Simulation summary

We ran PBEsol on HSE06 geometries on N on O's site next to N on O's site in cubic Y2O3 [Ia-3] (charge +2, spin 1, about C2 symmetry, nucleus: O with 4 Y at 2.22 to 2.35 Å, 3.03 Å from the atom with the most spin, mean of 2 alike) (remark: the sign means little, as η is near 1) and found that its ¹⁷O quadrupolar coupling constant CQ is 0.50 MHz.
When polar orthorhombic HfO₂ (space group Pca2_1) with 6.25% of the cations replaced by Y and 6.25% by P (σ = 0, Hf₂₈Y₂P₂O₆₄ SQS (one configuration), monodomain, direction 1 = longest axis, direction 3 = +P defined from the fluorite structure) is calculated with PBEsol (remark: not checked against measurements), the elastic modulus C44 is 53 GPa, the elastic modulus C55 is 37 GPa and the elastic modulus C66 is 75 GPa.
We ran r²SCAN on HSE06 geometries on Cr on Ti's site in rutile TiO2 [P42/mnm] (charge 0, spin 1, about C2 symmetry, nucleus: Ti with 6 O at 1.85 to 2.09 Å, 3.55 Å from the atom with the most spin, mean of 2 alike) and found that its ∫(ρ↑ − ρ↓) dV over the atom's Voronoi cell is 0.012 electrons.
When Mo on Si's site in 4H-SiC [P63mc] (4H polytype, quasi-cubic (k) Si site, charge +1, 1 unpaired electron, no free-carrier scattering, 1e20 defects/cm³, averaged over directions) is calculated with HSE06 (partly with r²SCAN force constants) + T-matrix and Boltzmann transport (remark: the same calculation in r2SCAN missed its lab check on dopants that give free carriers; leaves out scattering by the defect's spin or reorientation; rough, as its electronic state depends on the k-points; the force constants are rough), the LTC at 300 K with the defect modelled solely by its mass difference ΔM is 202 W/(m K).
We ran RPBE//rev-vdW-DF2 on the decomposition of *Ir(CH₂CHCH₂)(CO)₃ to *Ir(CH₂CHCH₂)(CO)₂ and *CO on NH-modified Ir(211) (NH coverage 7.7 nm⁻²) (1.82 nm² of surface per periodic cell) and found that its transition-state level on the energy profile, with the gas-phase reactant as zero is -0.17 eV.
We ran r2SCAN on an O atom (bonded to 2 In and 1 Ga; to 2 In and 2 Ga without the defect; 3.14 Å from the defect) at an O vacancy (charge +2; the missing O was bonded to 1 In, 2 Ga and 1 Zn; nearest metals Zn at 2.4 Å, Ga at 2.5 Å, In at 2.8 Å, Ga at 2.9 Å and Ga at 3.5 Å) in amorphous In-Ga-Zn oxide (In:Ga:Zn = 3:2:1) (remark: such values missed their lab check; a learned potential made the glass) and found that its oxygen-17 quadrupolar coupling C_Q is 3.53 MHz and its ηQ is 0.26.
We ran rev-vdW-DF2 on the band of the symmetric Zn-F stretch of F bonded to two Zn (4 modes per cell) on fluorinated wurtzite ZnO(10-10), with 11.9 F per nm² (cell covering 1.3 square nanometres) (remark: not checked against measurements) and found that its infrared intensity per cell for polarization perpendicular to the surface is 150 km/mol.
We ran r2SCAN on an O atom (bonded to 3 In and 1 Zn; 3.55 Å from the defect) at interstitial H (charge +1; as a hydroxyl; nearest metals Ga at 2.4 Å, Zn at 2.4 Å, Zn at 2.7 Å, In at 3.0 Å and In at 3.2 Å) in In-Ga-Zn oxide (amorphous, 3:1:1 metal atomic ratio) (remark: such values missed their lab check; a learned potential made the glass) and found that its oxygen-17 quadrupolar coupling C_Q is 3.15 MHz and its ηQ is 0.43.
When a C-for-Al substitution (C_Al) in AlN (μ_tot(q = -1) = 0 μB, μ_tot(q = -2) = 1 μB, q = -1 in a metastable atomic configuration) is calculated with r2SCAN (remark: it has rearranged away from the named sites; one charge is never the lowest (negative U); such values missed their lab check), the relaxation energy in charge state -1, from the equilibrium geometry of charge state -2 is 1.50 eV.
When the reaction H2* → 2 H* on Ni/Si-terminated NiSi(111) precovered with 1.9 (EtCp) per nm² (1.54 nm² of surface per periodic cell) is calculated with rev-vdW-DF2 (remark: not checked against measurements), the reaction energy at infinite separation of the adsorbed species is -1.11 eV.
We ran RPBE//rev-vdW-DF2 on the surface reaction ZrF₄* + AlI₃* → AlFI₃* + ZrF₃* on Al-terminated D0_23-ZrAl₃(110) (remark: close to its periodic image, so may depend on the cell's size; further bonds break past the saddle) and found that its E_act vs. separately adsorbed reactants is 1.31 eV.
We ran rev-vdW-DF2 on a substitutional Pd impurity at a lattice site 2.2 Å beneath the (111) surface of Rh (remark: this method missed its lab check on pure metals) and found that its E_f(Pd_Rh) with respect to solid Pd and Rh is 0.31 eV and its impurity segregation energy, E(this site) − E(same site type 4.3 Å deep) is 0.02 eV.
We ran binary-encounter-Bethe (BEB) theory on Hartree-Fock orbitals with an ωB97M-V threshold on gaseous Fe(chd)(CO)3 (name: tricarbonyl(1,3-cyclohexadiene)iron) (remark: not checked against measurements; its ionization threshold is unsure) and found that its total electron-impact ionization cross section at the peak is 23.2 Å² and its electron ionization (EI) cross-section peak energy is 90 eV.
We ran r2SCAN on an B atom on the C site of a C dangling bond backed by three Si, near the interface of Al₂O₃ on 4H-SiC(0001) (distance from interface 2 1.1 Å, within 4H-SiC, (0001̄) C-face in contact with Al₂O₃) (remark: one site in one model; not checked against measurements) and found that its passivation reaction energy (negative if exothermic) exchanging atoms with α-rhombohedral B and graphite (Fermi level at mid-gap of 4H-SiC) is 1.50 eV.
When diffusion of interstitial Ga in TiC [Fm3̄m, #225] is calculated with PBEsol on r²SCAN geometries (remark: not checked against measurements), the 3D migration barrier is 3.42 eV, the dissolution energy of Ga at the rate-limiting saddle point (reference: bulk gallium) is 9.22 eV, the energy of the true interstitial relative to the lowest-energy configuration, in which it occupies a host site is 1.52 eV and the activation energy for migration as a true interstitial, with no stop on a host atom's site is 1.91 eV.
We ran r2SCAN on an oxygen divacancy (Vac_O–Vac_O) in α-Al₂O₃ (spin-polarized, total moment 1 μB at charge state +3 and 0 μB at charge state +2) (remark: one charge is never the lowest (negative U); a lower electronic state was found; the pair isn't bound at some charges; such barriers missed their lab check, and real ones can be far lower) and found that its classical hole capture barrier at charge +2 from the configuration coordinate diagram is 0.08 eV and its nonradiative hole capture barrier in the Marcus approximation, charge state +2 before capture is 0.07 eV.